{"compound": "H-occupied O vacancy in amorphous In-Sn oxide with In:Sn = 9:1", "system": "EF = EC, with ½O₂ and ½H₂ as reference states", "method": "hybrid DFT (HSE06)", "remark": "a learned potential made the glass; not checked against measurements; some of its traps are shallow in r2SCAN, and may ionise in a larger cell", "formation energy spread (1σ) over sites at charge +1 [eV]": 0.52}